| Crystal | Space group | Theory | Remark | Enthalpy of mixing ΔH_mix from the P4/nmm end members BaBrI and SrBrI [meV per atom] |
|---|---|---|---|---|
| Ba1 Br2 I2 Sr1 | Imma | DFT-PBEsol | doubtful: the cell and its end members may not have kept one structure | 4.788 |